Calculated properties

ordered In0.5Ga0.5Sb0.25As0.75 (No. 160) / DFT (r2SCAN) / volume: 27.2 Å³ per atom
HfVO4 (Cmmm) / DFT-PBE / density of states within about 0.2 eV of the Fermi level: 0.500 states/eV per atom / spin polarisation near the Fermi level: 100 % / largest spin moment on one atom: 1.028 μB